O in place of N at the 180° domain wall on (21-30) in wurtzite GaN (an IDB* with a kink every 2½ cells, whose step moves those kinks, charge +1, one defect per 87 Å² of wall) was studied in r2SCAN on r2SCAN+rVV10 geometries (remark: not checked against measurements), where its domain-wall propagation barrier in the absence of the defect, at equal wall area equals 1.135 eV. Interstitial O in α-Al2O3 (space group R-3c) (charge +1, spin 1/2, about C1 symmetry, nucleus: O with 1 O at 1.33 Å and 3 Al at 1.90 to 2.08 Å, 1.33 Å from the atom with the most spin) was studied in r2SCAN on HSE06 geometries, where its ¹⁷O quadrupole coupling constant equals -15.0 MHz and its Voronoi spin population of the atom equals 0.171 electrons. Within LDA, an anatase cell of 8 TiO2 units in which aluminum replaces 2 of the titanium atoms and fluorine replaces 2 of the oxygen atoms (lowest arrangement found, stress-free, space group P2221, the ideal anatase cell's axes a ≤ b) (remark: the same calculation in PBEsol on the r2SCAN+rVV10 structure missed its lab check) is found to have an ε∞ along a of 5.74, an optical dielectric constant along the b axis of 5.74 and a high-frequency dielectric constant along c of 4.75. Within r2SCAN+rVV10, the reaction CoCp(CO)2 → C7H4CoO2* + H* (by C-H scission; CoCp(CO)2 = dicarbonyl(cyclopentadienyl)cobalt) at a full inhibitor layer of butanethiol (bound by BuSH → C4H9S* + ½ H2; 5.7 per nm²), less one molecule per cell, on clean (0001) facet of Ru (1.57 nm² cell) is found to have a transition-state C–H distance (reacting atoms) of 1.53 Å, a transition-state H–Ru distance (reacting atoms) of 1.74 Å and a transition-state C–Ru distance (reacting atoms) of 2.08 Å. The Al–Si complex (Al(Hf)–Si(Hf)) in ferroelectric orthorhombic HfO2 (charge -3, C1 symmetry, local vibrational mode: the highest of 2, mainly a stretch of O-Si) was studied in PBEsol at r2SCAN's lattice (remark: its lab check passed, but had no case like this), where its mode frequency (harmonic) equals 806 1/cm. A surface Ir atom (bonded to H and 9 Ir, and to C of the adsorbate; level with the adsorbate-free surface's top heavy atom) beside reacted BMe3 (split into C2H6B (on Ir) and CH3 (on Ir)) on uncovered (111) face of iridium (coverage 0.98 per nm²) was studied in RPBE ΔSCF on r2SCAN+rVV10 geometries (remark: its lab check passed, but had no case like this; other products may be lower), where its iridium 4f7/2 electron binding energy below the Fermi level after calibration against a single experimental peak equals 60.65 eV and its Ir 4f7/2 relative binding energy (substrate line set to zero) equals -0.16 eV. CO adsorbed on Ru/Si-terminated CsCl-type RuSi(110) was studied in detailed balance with unit sticking on r2SCAN+rVV10//rev-vdW-DF2 (remark: the same calculation in rev-vdW-DF2 missed its lab check on binding energies), where its log10(k_des/s⁻¹) at 200 °C equals -3.4, its log10(k_des/s⁻¹) at 300 °C equals -0.1 and its log10(k_des/s⁻¹) at 400 °C equals 2.2. Within r2SCAN+rVV10//rev-vdW-DF2, CH3CHNHCH3(ads) on CoSi2(110) with Co/Si termination (remark: the same calculation in rev-vdW-DF2 missed its lab check) is found to have an E_form (ref. CH4(g), NH3(g), H2(g)) of 1.51 eV. Within ωB97M(2)//PBE0-D3(BJ), the gas-phase reaction SiH3OH → SiH2O + H2 (remark: not checked against measurements) is found to have a reaction enthalpy ΔrH at T = 298 K of 183.6 kJ/mol. Within PBEsol, rocksalt-structured Zn0.67Mg0.33O with substitutional Y (4.17% of cation sites) and charge-compensating cation vacancies (2.08% of cation sites) (stress-free, one quasi-random Zn29Mg16Y2O48 cell) (remark: the same calculation in r2SCAN+rVV10 missed its lab check) is found to have a total energy difference with respect to the wurtzite phase of 39.3 meV per formula unit. An O atom (bonded to 2 In and 2 Ga at 1.89 to 2.35 Å) in amorphous In-Ga oxide (In:Ga = 3:1) (defect-free, quenched sample 2) was studied in LAK on r2SCAN geometries (remark: such values missed their lab check; a learned potential made the glass), where its ¹⁷O quadrupole coupling C_Q (eQV_zz/h) equals 3.70 MHz. Within HSE06, a Ge dangling bond (backed by two Ge and one O) with P in place of the Ge near the interface of Al2O3 on Ge(001) (0.8 Å into the Ge from interface 1, the upper (001) face of Ge against Al2O3) (remark: one site in one model) is found to have a total spin magnetization in charge state -2 of 0.00 μ_B, a shortest bond distance from the P atom, to a neighbouring Ge, charge state -2 of 2.301 Å and an atomic charge of P in the intrinsic atomic orbital basis, charge state -2 of -0.27 e.